crystal; system; method; result
Ru (0001), bare; reaction EtI → I* + C2H5* (EtI = iodoethane), simulation cell cross-section 1.01 nm²; r2SCAN+rVV10; "C-I distance at the transition state (a bond that the reaction breaks) 2.65 Å; lower bound on the transition state's imaginary frequency 161 cm-1"
Cu (111), bare; reaction EtI → I* + C2H5* (EtI = iodoethane), simulation cell cross-section 0.88 nm²; r2SCAN+rVV10; "C-I distance at the transition state (a bond that the reaction breaks) 2.71 Å; lower bound on the transition state's imaginary frequency 169 cm-1; zero-point correction to the transition-state energy (relative to the separated reactants) -0.10 eV"